{"formula": "C4 Pt4 Sr1 Y1", "sg": "#22", "xc": "GGA-PBEsol", "remark": "doubtful", "volumetric mass density [g/cc]": 11.93}
{"formula": "WSnS2Te2", "sg": "Imm2", "xc": "GGA-PBEsol", "volumetric mass density [g/cc]": 6.237, "average nearest-neighbor distance ⟨d_NN⟩ [Å]": 2.553, "unit cell dimension a [Å]": 7.019, "unit-cell parameter b [Å]": 8.298, "unit-cell edge length c [Å]": 11.37, "average distance from the W site to its 3 nearest neighbors [Å]": 2.353}
{"formula": "ordered AlAs0.75Sb0.25", "sg": "#8", "xc": "GGA-PBEsol", "volumetric mass density [g/cc]": 3.863, "average nearest-neighbor distance ⟨d_NN⟩ [Å]": 2.481, "unit cell dimension a [Å]": 13.60, "unit-cell parameter b [Å]": 4.106, "unit-cell edge length c [Å]": 7.106, "β angle of the conventional unit cell [°]": 100.1}
{"formula": "Pb3 Sr1", "sg": "#221", "xc": "GGA-PBEsol", "volumetric mass density [g/cc]": 9.758, "average nearest-neighbor distance ⟨d_NN⟩ [Å]": 3.494, "unit cell dimension a [Å]": 4.942, "average distance from the Sr site to its 12 nearest neighbors [Å]": 3.494}
{"formula": "ordered Si0.1Ge0.9", "sg": "#8", "xc": "GGA-PBE", "volumetric mass density [g/cc]": 4.804, "average nearest-neighbor distance ⟨d_NN⟩ [Å]": 2.470, "unit cell dimension a [Å]": 13.45, "unit-cell parameter b [Å]": 4.058, "unit-cell edge length c [Å]": 9.929, "β angle of the conventional unit cell [°]": 119.5}
{"formula": "Au4 Ni1", "sg": "#229", "xc": "GGA-PBEsol", "volumetric mass density [g/cc]": 15.28, "average nearest-neighbor distance ⟨d_NN⟩ [Å]": 2.463, "unit cell dimension a [Å]": 5.688, "average distance from the Au site to its 2 nearest neighbors [Å]": 2.463}
{"formula": "Ga1 Ge1 La1", "sg": "#119", "xc": "GGA-PBE", "volumetric mass density [g/cc]": 6.569, "average nearest-neighbor distance ⟨d_NN⟩ [Å]": 2.739, "unit cell dimension a [Å]": 4.392, "unit-cell edge length c [Å]": 14.74, "average distance from the Ga site to its 3 nearest neighbors [Å]": 2.491}
{"formula": "ScInN2", "sg": "R-3m", "xc": "r²SCAN", "volumetric mass density [g/cc]": 6.458, "average nearest-neighbor distance ⟨d_NN⟩ [Å]": 2.278}